formula & space group & method & result \\
\hline
Ba₂RuNbO₆ & Fm3̄m, no. 225 & r²SCAN & interband ε2 (0.5 eV) 0.47; interband ε2 (0.75 eV) 0.11; interband ε2 (1 eV) 0.04; interband ε2 (1.25 eV) 0.01; interband ε2 (1.5 eV) 0.00; interband ε2 (2 eV) 4.1 \\
Sr₂Ca₂Bi₂S & I4/mmm, no. 139 & r2SCAN+rVV10 & formation energy -1.5 eV per atom \\